Calculated properties

N on O's site next to interstitial Li in monoclinic HfO2 [P21/c] (charge -1, spin 1/2, on the O site with 4 Hf at a mean 2.20 Å, about C1 symmetry, nucleus: Hf with 7 O at 2.05 to 2.24 Å, 3.41 Å from the atom with the most spin) was studied in PBEsol on HSE06 geometries (remark: hardly checked against measurements for such a metal; this charge is never the stable one; the orbital term is left out, and may be large; the isotropic part lacks core polarization), where its isotropic ¹⁷⁷Hf hyperfine coupling a equals 22.5 MHz and its axial ¹⁷⁷Hf hyperfine coupling b (A∥ = a + 2b) equals -1.16 MHz.